Calculated properties

formula	case	functional	remark	workfunction [eV]
SnZrS<sub>2</sub>Se<sub>2</sub>	sheet	PBEsol	doubtful	5.96
MoReS<sub>4</sub>	sheet, ε<sub>biax</sub> = +1.5% in plane	PBEsol	-	4.52
ZrSnTeS<sub>3</sub>	sheet	rev-vdW-DF2	doubtful	5.90
TaMoS2Se2	sheet	HSE06	doubtful	6.02
CuCl<sub>2</sub>	sheet, -1.2% in-plane uniaxial strain perpendicular to the shortest lattice vector	r2SCAN	doubtful: the run may have ended in a false, metastable or unconverged electronic or spin state	6.74
HfTaS2Se2	sheet, biaxial strain ε∥ = +4.8%	LDA	-	5.24
ordered NbS<sub>1.5</sub>Te<sub>0.5</sub>	sheet, uniaxial strain ε<sub>xx</sub> = +0.8%, x ∥ shortest lattice vector	r2SCAN	doubtful	5.94
Au<sub>3</sub>Ga<sub>3</sub>Se<sub>4</sub>Te<sub>2</sub>	sheet	LDA	doubtful	5.48
WReSeS3	sheet, +1% uniaxial strain along a shortest lattice vector	PBEsol	doubtful	4.16
HfZrTaS<sub>6</sub>	sheet, ε<sub>biax</sub> = +2.4% in plane	HSE06	doubtful	5.21
VPtSe2Te2	ultrathin sheet	optB86b-vdW	doubtful	4.50
WMo2ReS8	sheet, +1% uniaxial strain along a shortest lattice vector	PBEsol	-	4.05
OsReO6	sheet, +0.8% biaxial strain in its plane	r2SCAN+rVV10	doubtful	6.09
AmOBr	sheet, ε<sub>biax</sub> = +1.5% in plane	PBEsol	doubtful	5.36
SnSeTe	sheet, +2% biaxial strain in its plane	rev-vdW-DF2	-	5.73
PuBr<sub>3</sub>	sheet	PBEsol	doubtful	5.41
ZnIn2S4	sheet	PBEsol	doubtful	6.50
TiReSe<sub>4</sub>	sheet	LDA	-	5.51
NpSO<sub>5</sub>	sheet	SOGGA	doubtful	6.17
MoTe<sub>2</sub>	sheet, ε<sub>biax</sub> = +3.2% in plane	PBEsol	-	4.68
Ge2S3Te	sheet, +1.6% biaxial strain in its plane	r2SCAN+rVV10	-	5.51
ordered Sn<sub>0.5</sub>Ge<sub>0.5</sub>Bi<sub>2</sub>Se<sub>4</sub>	sheet	vdW-DF3-opt2	doubtful	5.80
TiSSe	sheet	PBEsol	doubtful	5.44
WSnSeS3	sheet, on the lattice of WReSeS3	HSE06	-	5.60